NbWSe4 (space group P-6m2, no. 187), biaxially strained by -3.6% in the (0001) plane, cell otherwise fixed
functional: PBE+D3(BJ)
density of states within about 0.2 eV of the Fermi energy: 0.517 states/eV per atom
strain energy per atom: 38.70 meV atom⁻¹
mean in-plane stress (negative in compression): -9.013 GPa

V2Mn3Ga6 (space group Pmmn, no. 59)
functional: DFT (PBE)
maximum local spin moment: 2.930 μ_B

ordered In0.5Ga0.5S (space group P-6m2, no. 187)
functional: optB88-vdW
C13: 15.90 GPa
C33: 43.96 GPa
C44: 13.59 GPa
ν_VRH: 0.258

PbZnI4 (space group P3m1), +2.4% biaxial strain in the (0001) plane
functional: DFT (PBEsol)
theoretical energy gap: 1.4 eV

CaAl2HfO6 (space group I-42m, no. 121)
functional: DFT (PBEsol)
V/N: 10 Å³ per atom

TaSbO5 (space group Pm, no. 6)
functional: vdW-DF-C09
V/N: 14 Å³ per atom

4H-Ag (space group P63/mmc), +0.75% uniaxial strain along [1-100]
functional: EAM (force field)
strain energy per atom: 0.245 meV atom⁻¹
stress along the uniaxial loading direction (positive for tension): 0.614 GPa

HgMn2SeTe2 (space group P3m1, no. 156)
functional: SevenNet-l3i5 (machine-learned potential)
remark: not the ground state; without LO-TO splitting
highest optical phonon frequency at Γ: 183 cm-1

sphalerite (ZnS)
functional: DFT (PBE)
hole effective mass (harmonic mean over directions): 0.364 mₑ
experimental value: hole mass = 0.59 m_e (zincblende, 300 K)

InAlO3 (space group R32, no. 155), (0001) biaxial strain, ε = +1%
functional: revPBE+D3(BJ)
strain energy per atom: 2.849 meV atom⁻¹
mean in-plane stress (negative in compression): 4.136 GPa

Au2PdIn (space group Pmmm, no. 47)
functional: DFT (PBE)
ΔEf: -0.3 eV per atom

TaIrAl2 (space group I-4m2), -1.2% uniaxial strain along [110]
functional: DFT (PBE)
D(EF): 0.554 states/eV per atom
mean Fermi velocity ⟨vF⟩: 3.531 10⁵ m/s